Computed values

We ran LDA on a monoclinic MgZn2(001) slab (No. 15) (9.7 Å slab) and found that its D(E) averaged from about 0.2 eV below to about 0.2 eV above EF is 0.277 states/eV per atom.
When orthorhombic Ga2Mg3Bi3 (No. 69) is calculated with HSE, the calculated band gap is 0.00 eV.
We ran B3LYP on Ti substituting for In in monoclinic InGa3As2Sb2 (No. 5) (substitution level 1/4) and found that its calculated largest spacing between adjacent energy levels near the Fermi level is 1.208 eV, its calculated electronic gap between occupied and empty levels is 1.208 eV, its total spin magnetic moment of the cell is 1 μB and its maximum local spin moment is 0.892 μB.
When a neutral Zn vacancy defect (site 2 of 4) in trigonal SrCa3Zn8 (No. 156) (36-atom supercell, referenced to the pure elements) is calculated with LDA (remark: doubtful: it includes the strain energy of another functional's geometry), the formation enthalpy is 1.93 eV.
When the (110) surface of Mn3Pt2Ni5 (Pmmm) (4.2 Å film) is calculated with GGA-PBEsol, the E_vac − EF is 4.99 eV.
We ran r²SCAN on P substituting for C (next to 3 Mo and 3 Ti) in Ti2MoC2Si (P-6m2) (1 in 16) and found that its D(E) averaged from about 0.4 eV below to about 0.4 eV above EF is 0.371 states/eV per atom.
We ran GGA-PBEsol on a tetragonal MoRh3Zn2(110) slab (No. 123) (4.0 Å slab) and found that its surface energy σ is 2.36 J m-2.
When a monoclinic MgSbSe2I(100) slab (No. 12) (13.2 Å slab) is calculated with HSE, the calculated band gap is 1.55 eV.
When an orthorhombic ZrTaN3(100) slab (No. 62) (8.6 Å slab) is calculated with GGA-PBEsol, the surface energy σ is 1.26 J m-2.
We ran GGA-PBEsol on CmCl3 (P63/m) and found that its unit-cell edge length a is 7.321 angstrom, its length of lattice vector c is 4.114 angstrom, its volumetric mass density is 6.146 g cm⁻³, its average nearest-neighbor distance is 2.823 angstrom and its average distance from Cm to its 9 nearest neighbors is 2.845 angstrom.
We ran r²SCAN on tetragonal europium hydride chloride (No. 129) and found that its maximum local spin moment is 6.577 μB.
We ran r²SCAN on Bi substituting for Fe in Heusler Co2FeSi (25% Bi-doped) and found that its D(E) averaged from about 0.4 eV below to about 0.4 eV above EF is 0.388 states/eV per atom, its spin polarization near EF is -25.03 %, its total spin magnetic moment of the cell is 20.76 μB and its maximum local spin moment is 3.144 μB.
When a neutral Ca vacancy defect in tetragonal Ca4InSb (No. 123) (24-atom supercell, referenced to the pure elements) is calculated with LDA, the formation enthalpy is 1.82 eV.
We ran PET-OMat-S (machine-learned potential) on Al substituting for Cu in triclinic CuPbF6 (No. 2) (substitution level 1/4) and found that its substitutional energy is -8.08 eV.
We ran vdW-DF2 on Zn substituting for Al in Al6Ge5 (R-3c) (1 in 24) (remark: doubtful: it includes the strain energy of another functional's geometry) and found that its substitutional energy is 0.54 eV.
We ran vdW-DF3-opt1 on tetragonal MoRu2Si (No. 123) and found that its D(E) averaged from about 0.4 eV below to about 0.4 eV above EF is 0.620 states/eV per atom.